DFT results

formula  space group  case  theory  remark  result
IGZO  R3m  Fe at the Ga position, ordered model, neutral, 5 unpaired electrons  DFT-HSE06  -  minimum principal value of the onsite force-constant tensor Φ$_{ii}$ of the iron atom 15.8 eV/Å²; on-site force constant of Fe along the intermediate principal axis 20.2 eV/Å²; largest eigenvalue of the on-site force-constant matrix of Fe 20.2 eV/Å²
gas-phase reaction Ru(C2H5)Cp(CO)2 + SiH(NH2)3 → RuH(C2H5)(CO)2 + Si(NH2)3(cyclo[CHCHCHCHCH])  -  second reactant: a molecular model of a hydride on nitride; surface modeled: silicon nitride  ωB97M-V//ωB97X-D3(BJ)  not checked against measurements; the saddle lies below the separated products; another of the model's groups binds in the highest saddle, which may lie too low  enthalpy of the singlet transition state relative to the separated reactants at 298 K 155.6 kJ mol⁻¹
nickel monoaluminide  Pm$\bar{3}$m  vacancy-assisted Ti migration, on Ni's site, paired with a vacancy of Ni  PBEsol on r2SCAN geometries  the same calculation in r2SCAN missed its lab check; an upper bound  activation energy for diffusion with a frozen-in vacancy concentration 2.54 eV
SiMe3(NMe2) adsorbed on α-quartz SiO2(0001) with 9.7 geminal silanols per nm²  -  coverage 0.70 per nm², intact  RPA+rSE@PBEsol//r2SCAN+rVV10  not checked against measurements  ΔE$_{ads}$ (negative means binding) -0.71 eV